Computed values

Compound, Symmetry, System, Functional, Remark, Result
Pd5Al2, P-1, "neutral Pd vacancy (13-fold site), 28-atom cell", r²SCAN, -, "near-Fermi-level density of states (DOS, window half-width ≈ 0.4 eV) 0.372 states/eV per atom"
Zr6AuAg, "I4/mmm, #139", "neutral Zr vacancy (next to 12 Zr), supercell of 32 atoms", SOGGA11, -, "near-Fermi-level density of states (DOS, window half-width ≈ 0.4 eV) 0.989 states/eV per atom"
Ag5Cu2, "C2/m, #12", "neutral Cu vacancy, supercell of 35 atoms", HSE, -, "near-Fermi-level density of states (DOS, window half-width ≈ 0.4 eV) 0.238 states/eV per atom"
Fe2P-type Pd2Ge, -, "Bi replacing Ge (site 1 of 2), 16.7% Bi doping", MVS, -, "near-Fermi-level density of states (DOS, window half-width ≈ 0.4 eV) 0.205 states/eV per atom"
Zr2Ta3C5, R-3m, "O substituting for C (site 3 of 3), 6.67% O", HSE12s, -, "near-Fermi-level density of states (DOS, window half-width ≈ 0.4 eV) 0.191 states/eV per atom"
In8N3As5, "I-4m2, #119", "Ge replacing As (site 1 of 2), site fraction 1/10", GGA-PBEsol, -, "near-Fermi-level density of states (DOS, window half-width ≈ 0.4 eV) 0.236 states/eV per atom"
Ti4AlC3, "P63/mmc, #194", "Hf replacing Ti (3-fold site), 12.5% Hf doping", r2SCAN+SOC, -, "near-Fermi-level density of states (DOS, window half-width ≈ 0.4 eV) 0.257 states/eV per atom"
Li2RhGa, "F-43m, #216", "neutral Rh vacancy, supercell of 32 atoms", HSE, -, "near-Fermi-level density of states (DOS, window half-width ≈ 0.4 eV) 0.263 states/eV per atom"
HfPd5Zn, "P4/mmm, #123", "neutral Pd interstitial, supercell of 28 atoms", HSE12s, -, "near-Fermi-level density of states (DOS, window half-width ≈ 0.4 eV) 0.304 states/eV per atom"
Ta2PdS6, "C2/m, #12", "C replacing S (site 3 of 3), site fraction 1/18", r2SCAN-L, -, "near-Fermi-level density of states (DOS, window half-width ≈ 0.4 eV) 0.217 states/eV per atom"
Ta3Nb2VC6, "C2/m, #12", -, HSE, -, "near-Fermi-level density of states (DOS, window half-width ≈ 0.4 eV) 0.316 states/eV per atom"
Ca2IrPt3Al4, "C222, #21", -, HSE, -, "near-Fermi-level density of states (DOS, window half-width ≈ 0.4 eV) 0.323 states/eV per atom"
La2SbTe3, "P4/nmm, #129", "P replacing Te (site 1 of 3), 16.7% P doping", AM05, -, "near-Fermi-level density of states (DOS, window half-width ≈ 0.4 eV) 0.240 states/eV per atom"
Co6ZrSi4, "P-6m2, #187", -, WC, -, "near-Fermi-level density of states (DOS, window half-width ≈ 0.4 eV) 0.648 states/eV per atom"
HfZrSe2Te2, "Pm, #6", -, HSE06+D3(BJ), -, "near-Fermi-level density of states (DOS, window half-width ≈ 0.4 eV) 0.080 states/eV per atom"
Hf4TaNb2C7, "Cm, #8", -, r²SCAN, -, "near-Fermi-level density of states (DOS, window half-width ≈ 0.4 eV) 0.250 states/eV per atom; excess enthalpy over a mechanical mixture of C2/m Hf4Nb3C7 and C2/m Hf4Ta3C7 -1.079 meV per atom"
Co2NiGa3, "P4/mmm, #123", -, r²SCAN, -, "near-Fermi-level density of states (DOS, window half-width ≈ 0.4 eV) 0.472 states/eV per atom"
La8AsTe4S3, "R-3m, #166", "O replacing S, site fraction 1/6", GGA-PBEsol, -, "near-Fermi-level density of states (DOS, window half-width ≈ 0.4 eV) 0.475 states/eV per atom"
La2PtNi3As4, "C222, #21", "Ag replacing Ni (5-fold site), site fraction 1/9", DFT-LDA, -, "near-Fermi-level density of states (DOS, window half-width ≈ 0.4 eV) 0.461 states/eV per atom"
SrRh2Sn2, Cmme, "Sb substituting for Sn (5-fold site), 1 in 12", HSEsol, -, "near-Fermi-level density of states (DOS, window half-width ≈ 0.4 eV) 0.455 states/eV per atom"
HfPd2Ag, "P4/mmm, #123", "neutral interstitial H atom, supercell of 32 atoms", GGA-PBEsol, -, "near-Fermi-level density of states (DOS, window half-width ≈ 0.4 eV) 0.352 states/eV per atom"
ordered MoGe0.5Si1.5, "P4mm, #99", "Al replacing Ge, site fraction 1/4", GGA-PBEsol, -, "near-Fermi-level density of states (DOS, window half-width ≈ 0.4 eV) 0.223 states/eV per atom"
L12 PtNi3, -, "Cu replacing Pt, site fraction 1/8", r2SCAN+rVV10, "doubtful: the cells may be in different spin or electronic states, so their differences needn't come from the stated change", "near-Fermi-level density of states (DOS, window half-width ≈ 0.4 eV) 1.049 states/eV per atom; spin polarization near the Fermi level -68.53 %; net magnetic moment of the simulation cell (spin only) 21.86 μ_B; largest on-site spin moment 0.856 μ_B"
Sr2Pd3CuZn4, "P-4m2, #115", "Al replacing Zn (site 1 of 3), 25% Al doping", v2-sregTM, -, "near-Fermi-level density of states (DOS, window half-width ≈ 0.4 eV) 0.426 states/eV per atom"